With r²SCAN, we obtain for AuPdZn$_{4}$ in #12 a C$_{abs}$/V of a small sphere in water (400–700 nm) of 22 μm²/μm³ and a C$_{abs}$/V of a small sphere in water (700–1350 nm) of 2.1 μm²/μm³.
Calculations on GaPtZn in #131 with r²SCAN yield a C$_{abs}$/V of a small sphere in water (400–700 nm) of 25 μm²/μm³ and a C$_{abs}$/V of a small sphere in water (700–1350 nm) of 2.3 μm²/μm³.
With r²SCAN, we obtain for Mo$_{2}$PtTa$_{3}$ in #123 a C$_{abs}$/V of a small sphere in water (400–700 nm) of 11 μm²/μm³ and a C$_{abs}$/V of a small sphere in water (700–1350 nm) of 3.2 μm²/μm³.
With r²SCAN, we obtain for CuNi$_{6}$Ta in #187 a C$_{abs}$/V of a small sphere in water (400–700 nm) of 12 μm²/μm³ and a C$_{abs}$/V of a small sphere in water (700–1350 nm) of 3.7 μm²/μm³.
With r²SCAN, we obtain for Pd2PtZn3 in P4/mmm a C$_{abs}$/V of a small sphere in water (400–700 nm) of 23 μm²/μm³ and a C$_{abs}$/V of a small sphere in water (700–1350 nm) of 5.5 μm²/μm³.
With r²SCAN, we obtain for Ge$_{2}$Mg in #166 a C$_{abs}$/V of a small sphere in water (400–700 nm) of 6.9 μm²/μm³ and a C$_{abs}$/V of a small sphere in water (700–1350 nm) of 5.4 μm²/μm³.
With r²SCAN, we obtain for FeRuZr$_{2}$ in #123 a C$_{abs}$/V of a small sphere in water (400–700 nm) of 10 μm²/μm³ and a C$_{abs}$/V of a small sphere in water (700–1350 nm) of 4.5 μm²/μm³.
Calculations on LaSn3 in P63/mmc with r²SCAN yield a C$_{abs}$/V of a small sphere in water (400–700 nm) of 13 μm²/μm³ and a C$_{abs}$/V of a small sphere in water (700–1350 nm) of 3.2 μm²/μm³.
Calculations on AsC$_{2}$SnV$_{4}$ in #187 with r²SCAN yield a C$_{abs}$/V of a small sphere in water (400–700 nm) of 14 μm²/μm³ and a C$_{abs}$/V of a small sphere in water (700–1350 nm) of 5.1 μm²/μm³.
With r²SCAN, we obtain for AsLa$_{6}$Mg$_{23}$ in #225 a C$_{abs}$/V of a small sphere in water (400–700 nm) of 19 μm²/μm³ and a C$_{abs}$/V of a small sphere in water (700–1350 nm) of 3.9 μm²/μm³.
Calculations on Pd2PtAu in R3m with r²SCAN yield a C$_{abs}$/V of a small sphere in water (400–700 nm) of 16 μm²/μm³ and a C$_{abs}$/V of a small sphere in water (700–1350 nm) of 3.5 μm²/μm³.
Calculations on Nb8Pd in I4/mmm with r²SCAN yield a C$_{abs}$/V of a small sphere in water (400–700 nm) of 13 μm²/μm³ and a C$_{abs}$/V of a small sphere in water (700–1350 nm) of 2.8 μm²/μm³.
Calculations on LaS$_{4}$Y$_{2}$ in #63 with r²SCAN yield a C$_{abs}$/V of a small sphere in water (400–700 nm) of 3.9 μm²/μm³ and a C$_{abs}$/V of a small sphere in water (700–1350 nm) of 16 μm²/μm³.
With r²SCAN, we obtain for InPd$_{7}$Sn$_{2}$ in #139 a C$_{abs}$/V of a small sphere in water (400–700 nm) of 21 μm²/μm³ and a C$_{abs}$/V of a small sphere in water (700–1350 nm) of 4.9 μm²/μm³.
With r2SCAN+rVV10, we obtain for Ce$_{3}$Sb$_{5}$Ti in #193 a C$_{abs}$/V of a small sphere in water (400–700 nm) of 14 μm²/μm³ and a C$_{abs}$/V of a small sphere in water (700–1350 nm) of 4.7 μm²/μm³.
Calculations on YNi3Cu9 in C2/m with r²SCAN yield a C$_{abs}$/V of a small sphere in water (400–700 nm) of 17 μm²/μm³ and a C$_{abs}$/V of a small sphere in water (700–1350 nm) of 4.6 μm²/μm³.
With r²SCAN, we obtain for Cu$_{3}$Ge$_{2}$Zr in #12 a C$_{abs}$/V of a small sphere in water (400–700 nm) of 13 μm²/μm³ and a C$_{abs}$/V of a small sphere in water (700–1350 nm) of 5.6 μm²/μm³.
With r²SCAN, we obtain for Mo$_{14}$TaV in #65 a C$_{abs}$/V of a small sphere in water (400–700 nm) of 9.4 μm²/μm³ and a C$_{abs}$/V of a small sphere in water (700–1350 nm) of 4.0 μm²/μm³.
With r2SCAN+rVV10, we obtain for wurtzite HgS a C$_{abs}$/V of a small sphere in water (400–700 nm) of 6.7 μm²/μm³ and a C$_{abs}$/V of a small sphere in water (700–1350 nm) of 2.9 μm²/μm³.
With r²SCAN, we obtain for Cu$_{4}$Sb$_{4}$Sr$_{3}$ in #71 a C$_{abs}$/V of a small sphere in water (400–700 nm) of 9.6 μm²/μm³ and a C$_{abs}$/V of a small sphere in water (700–1350 nm) of 3.3 μm²/μm³.
With r²SCAN, we obtain for Al$_{4}$Au$_{4}$Pd$_{5}$ in #87 a C$_{abs}$/V of a small sphere in water (400–700 nm) of 21 μm²/μm³ and a C$_{abs}$/V of a small sphere in water (700–1350 nm) of 4.4 μm²/μm³.
With r²SCAN, we obtain for BaGeIrMg$_{2}$ in #123 a C$_{abs}$/V of a small sphere in water (400–700 nm) of 14 μm²/μm³ and a C$_{abs}$/V of a small sphere in water (700–1350 nm) of 5.3 μm²/μm³.
With r²SCAN, we obtain for Ag$_{4}$SnSr$_{2}$Zn$_{3}$ in #115 a C$_{abs}$/V of a small sphere in water (400–700 nm) of 25 μm²/μm³ and a C$_{abs}$/V of a small sphere in water (700–1350 nm) of 3.5 μm²/μm³.
With r²SCAN, we obtain for Pd$_{4}$Zn$_{3}$Zr$_{2}$ in #12 a C$_{abs}$/V of a small sphere in water (400–700 nm) of 14 μm²/μm³ and a C$_{abs}$/V of a small sphere in water (700–1350 nm) of 4.5 μm²/μm³.
Calculations on Au$_{5}$Ga$_{4}$Sr$_{2}$ in #69 with r²SCAN yield a C$_{abs}$/V of a small sphere in water (400–700 nm) of 23 μm²/μm³ and a C$_{abs}$/V of a small sphere in water (700–1350 nm) of 4.1 μm²/μm³.
Calculations on MgNi$_{3}$Sn$_{3}$ in #148 with r²SCAN yield a C$_{abs}$/V of a small sphere in water (400–700 nm) of 16 μm²/μm³ and a C$_{abs}$/V of a small sphere in water (700–1350 nm) of 6.8 μm²/μm³.
With r²SCAN, we obtain for GePtZn in #129 a C$_{abs}$/V of a small sphere in water (400–700 nm) of 16 μm²/μm³ and a C$_{abs}$/V of a small sphere in water (700–1350 nm) of 4.4 μm²/μm³.
With r²SCAN, we obtain for CoFe$_{3}$ in #129 a C$_{abs}$/V of a small sphere in water (400–700 nm) of 14 μm²/μm³ and a C$_{abs}$/V of a small sphere in water (700–1350 nm) of 5.8 μm²/μm³.
With r²SCAN, we obtain for ordered Hf$_{0.5}$Ti$_{1.5}$N in #12 a C$_{abs}$/V of a small sphere in water (400–700 nm) of 15 μm²/μm³ and a C$_{abs}$/V of a small sphere in water (700–1350 nm) of 5.6 μm²/μm³.
With r²SCAN, we obtain for Ir$_{8}$W in #139 a C$_{abs}$/V of a small sphere in water (400–700 nm) of 6.8 μm²/μm³ and a C$_{abs}$/V of a small sphere in water (700–1350 nm) of 2.6 μm²/μm³.
Calculations on Cu$_{7}$Hf$_{6}$Zn$_{16}$ in #225 with r²SCAN yield a C$_{abs}$/V of a small sphere in water (400–700 nm) of 18 μm²/μm³ and a C$_{abs}$/V of a small sphere in water (700–1350 nm) of 3.9 μm²/μm³.
With r²SCAN, we obtain for C$_{6}$Nb$_{5}$Ti in #12 a C$_{abs}$/V of a small sphere in water (400–700 nm) of 16 μm²/μm³ and a C$_{abs}$/V of a small sphere in water (700–1350 nm) of 8.8 μm²/μm³.